Computed values

Q: What does HSE06 give for a neutral F vacancy in CsClF2 (Pnnm) (32-atom cell) (remark: doubtful)?
A: The calculated widest gap near the Fermi level is 3.353 eV.

Q: What does MS1 give for Al substituting for Mg (next to 2 S and 2 Te) in Mg2Zn2S3Te (Cm) (25% Al)?
A: The calculated widest gap near the Fermi level is 2.225 eV and the calculated gap between filled and empty levels is 0.000 eV.

Task: estimate the HSE06 result for Ga4NP2As (P-4m2).
Answer: calculated widest gap near the Fermi level 1.071 eV and calculated gap between filled and empty levels 1.071 eV

Q: What does DD-r²SCANH give for CsRb3Cu2As2 (Pm)?
A: The calculated widest gap near the Fermi level is 2.017 eV and the calculated gap between filled and empty levels is 2.017 eV.

Q: What does HSE06 give for benitoite-type BaSi4O9?
A: The calculated widest gap near the Fermi level is 6.211 eV and the calculated gap between filled and empty levels is 6.211 eV.

Task: estimate the HSE06 result for Mg3Zn4O7 (C2/m).
Answer: calculated widest gap near the Fermi level 4.029 eV and calculated gap between filled and empty levels 4.029 eV

Q: What does HSE06 give for a Sb atom occupying a Pb lattice site (Sb_{Pb}) in NaAuPbSe2 (P-1) (1 in 6)?
A: The calculated widest gap near the Fermi level is 1.066 eV and the calculated gap between filled and empty levels is 0.000 eV.

Task: estimate the CAM-B3LYP result for a Zn atom occupying a Ga lattice site (Zn_{Ga}) (next to 2 As and 2 Bi) in Ga4As3Bi (C2) (1 in 24) (remark: doubtful).
Answer: calculated widest gap near the Fermi level 1.587 eV and calculated gap between filled and empty levels 1.587 eV

Task: estimate the SOGGA11-X result for a neutral O vacancy in LaZnSbO (R-3m) (32-atom cell).
Answer: calculated widest gap near the Fermi level 1.846 eV and calculated gap between filled and empty levels 1.846 eV

Task: estimate the DD-r²SCANH result for a neutral P-on-Al antisite (P_{Al}) (site 2 of 2) in InAl4P2As3 (I-4m2) (30-atom cell).
Answer: calculated widest gap near the Fermi level 0.742 eV and calculated gap between filled and empty levels 0.627 eV

Task: estimate the r²SCAN result for a vanadium atom occupying an Ag lattice site in chalcopyrite silver indium sulfide (10% V) (remark: doubtful: the moment doesn't fit the electron count, so bands are partly filled on this k-mesh).
Answer: calculated widest gap near the Fermi level 0.594 eV and calculated gap between filled and empty levels 0.000 eV
In experiments on undoped AgInS2 (chalcopyrite, I-42d), the band gap is 1.9 eV (298 K, low-temperature form).

Q: What does r²SCAN give for a Hf atom occupying a Zr lattice site (Hf_{Zr}) in half-Heusler ZrPdGe (1 in 8)?
A: The calculated widest gap near the Fermi level is 0.726 eV and the calculated gap between filled and empty levels is 0.726 eV.